First-principles data

BeS(110) deposited on MoSe2(0001), coincidence cell 2 was studied in r²SCAN+rVV10 with HSE06 band edges, where its valence band lineup (BeS measured from MoSe2) equals -1.69 eV and its conduction band lineup (BeS measured from MoSe2) equals 0.987 eV.
Within r²SCAN+rVV10 with HSE06 band edges, BiOCl(001) deposited on CdCl2(0001) is found to have a valence band lineup (BiOCl measured from CdCl2) of 0.549 eV and a conduction band lineup (BiOCl measured from CdCl2) of -0.949 eV.
Within r²SCAN+rVV10 with HSE06 band edges, ZnO(10-10) deposited on Na2HgO2(001) is found to have a valence band lineup (ZnO measured from Na2HgO2) of 0.162 eV and a conduction band lineup (ZnO measured from Na2HgO2) of -0.107 eV.
CuCrO2(11-20) deposited on MoSe2(0001) was studied in r²SCAN+rVV10 with HSE06 band edges, where its valence band lineup (CuCrO2 measured from MoSe2) equals -0.101 eV and its conduction band lineup (CuCrO2 measured from MoSe2) equals 1.76 eV.
Within r²SCAN+rVV10 with HSE06 band edges, F-43m GaP(110) on P4/nmm SrHCl(001) is found to have a valence band lineup (GaP measured from SrHCl) of 1.36 eV and a conduction band lineup (GaP measured from SrHCl) of -1.47 eV.
NaScO2(0001) deposited on NdBO3(011) was studied in r²SCAN+rVV10 with HSE06 band edges (remark: 4f levels left out), where its valence band lineup (NaScO2 measured from NdBO3) equals -0.121 eV and its conduction band lineup (NaScO2 measured from NdBO3) equals -0.756 eV.
Within r²SCAN+rVV10 with HSE06 band edges, TbVO4(110) deposited on ZnO(10-10) (remark: 4f levels left out) is found to have a valence band lineup (TbVO4 measured from ZnO) of -1.53 eV and a conduction band lineup (TbVO4 measured from ZnO) of 0.408 eV.
Within r²SCAN+rVV10 with HSE06 band edges, InSb(110) deposited on TiO2(110) [P42/mnm] is found to have a valence band lineup (InSb measured from TiO2) of 2.98 eV and a conduction band lineup (InSb measured from TiO2) of -0.310 eV.
Within r²SCAN+rVV10 with HSE06 band edges, CdZnTe2(001) [zincblende (100)] deposited on NaCl(100) is found to have a valence band lineup (CdZnTe2 measured from NaCl) of 3.44 eV and a conduction band lineup (CdZnTe2 measured from NaCl) of -1.71 eV.
Within r²SCAN+rVV10 with HSE06 band edges, ferroelectric orthorhombic HfO2(110) deposited on Rb2SnCl6(110), coincidence cell 2 is found to have a valence band lineup (HfO2 measured from Rb2SnCl6) of 1.10 eV and a conduction band lineup (HfO2 measured from Rb2SnCl6) of 3.37 eV.
Within r²SCAN+rVV10 with HSE06 band edges, trigonal SiO2(10-10) deposited on AlN(11-20) is found to have a valence band lineup (SiO2 measured from AlN) of -2.37 eV and a conduction band lineup (SiO2 measured from AlN) of -0.146 eV.
Within r²SCAN+rVV10 with HSE06 band edges, PrOCl(001) deposited on MgSe(100) (remark: 4f levels left out) is found to have a valence band lineup (PrOCl measured from MgSe) of -2.62 eV and a conduction band lineup (PrOCl measured from MgSe) of 0.735 eV.
Within r²SCAN+rVV10 with HSE06 band edges, Fm-3m K2Te(110) on P3221 SiO2(01-11), fit 3 is found to have a valence band lineup (K2Te measured from SiO2) of 4.10 eV and a conduction band lineup (K2Te measured from SiO2) of -0.981 eV.
Within r²SCAN+rVV10 with HSE06 band edges, Fm-3m BaSe(100) on P63mc AlN(11-20) is found to have a valence band lineup (BaSe measured from AlN) of 1.14 eV and a conduction band lineup (BaSe measured from AlN) of -1.84 eV.
Fm-3m K2Te(110) on Pn-3m Cu2O(110), fit 2 was studied in r²SCAN+rVV10 with HSE06 band edges, where its valence band lineup (K2Te measured from Cu2O) equals -0.855 eV and its conduction band lineup (K2Te measured from Cu2O) equals -0.0261 eV.
BaAgSb(0001) deposited on ZnPtF6(01-12) was studied in r²SCAN+rVV10 with HSE06 band edges, where its valence band lineup (BaAgSb measured from ZnPtF6) equals 3.16 eV and its conduction band lineup (BaAgSb measured from ZnPtF6) equals -0.751 eV.